Calculated properties

W_Hf paired with an adjacent V_S in unsupported monolayer 1T-HfS2 / rev-vdW-DF2 (remark: an unsure charge correction; such values missed their lab check) / E(2−/−) - E_VBM 1.75 eV / E_CBM - E(2−/−) -0.53 eV / charge-state transition energy E(-1/-2) on the absolute vacuum scale -4.77 eV
wurtzite GaN (P63mc), Li on Ga's site next to interstitial H, in its lowest form at each charge / DD-r²SCAN (remark: not checked against measurements) / E(0/+) - E_VBM 0.36 eV / pressure derivative of the (+1/0) level position above the valence-band maximum -9 meV/GPa / d[EC − ε(+1/0)]/dP 47 meV/GPa
ordered Hf0.5Zr0.5O2 (Pc, monoclinic), silicon replacing hafnium complexed with the oxygen vacancy, on the O site with 2 Hf + 1 Zr neighbours at a mean 2.11 Å, net spin 1 μB at charge -1 and 0 μB at charge -2 / r²SCAN (remark: it has rearranged away from the named sites; this method missed its lab check) / E(2−/−) - E_VBM 4.03 eV / E_CBM - E(2−/−) 0.44 eV
monoclinic HfO2 (P21/c), Sc on Hf's site next to Ta on Hf's site, in its lowest form at each charge / HSE (remark: its two charges lie on unlike sites or axes; not checked against measurements) / E(0/+) - E_VBM 0.38 eV / pressure derivative of the (+1/0) level position above the valence-band maximum -3 meV/GPa / d[EC − ε(+1/0)]/dP 3 meV/GPa